* Mn4SnO8 in C2/m, neutral O vacancy (site 2 of 3), 26-atom cell: r²SCAN0 (remark: not the ground state) net spin magnetization integrated over the cell 34 μB, maximum site-projected spin moment 4.354 μB
* Al2 In4 N1 P5 in #6, Ge$_\text{P}$ (site 4 of 5), 1 in every 10 substituted: DFT-r2SCAN (remark: doubtful: the moment doesn't fit the electron count, so bands are partly filled on this k-mesh) net spin magnetization integrated over the cell 0.641 μB, maximum site-projected spin moment 0.150 μB
* Bi1 Si1 Te3, neutral Te$_\text{Bi}$ in a sheet, supercell size: 30 atoms: DFT-PBEsol (remark: doubtful: the moment doesn't fit the electron count, so bands are partly filled on this k-mesh) net spin magnetization integrated over the cell 0.505 μB, maximum site-projected spin moment 0.161 μB
* rhombohedral perovskite KNbO$_{3}$, Sc$_\text{Nb}$, 1 in every 7 substituted: DFT-PBEsol (remark: doubtful) net spin magnetization integrated over the cell 1.999 μB
* Cd3Hg3S5Te in P3m1, Ga substituting for Hg (site 3 of 3), 1 in 9: DFT (LDA) (remark: doubtful) net spin magnetization integrated over the cell 0.000 μB, maximum site-projected spin moment 0.000 μB
* In1 S3 Sc1 in #9, P$_\text{S}$ (next to 2 In and 1 Sc), 1 in every 18 substituted: GAM net spin magnetization integrated over the cell 0.998 μB, maximum site-projected spin moment 0.338 μB
* Al5 As4 Ga2 Sb3 in #160, neutral V$_\text{Al}$ (site 4 of 5), supercell size: 42 atoms: TASK (remark: doubtful: the moment doesn't fit the electron count, so bands are partly filled on this k-mesh) net spin magnetization integrated over the cell 2.061 μB, maximum site-projected spin moment 0.290 μB
* Li2 Nb1 O6 Ta1 in #99, Ti$_\text{Nb}$, 1 in every 4 substituted: r²SCAN+D3(BJ)-ATM net spin magnetization integrated over the cell 1 μB, maximum site-projected spin moment 0.205 μB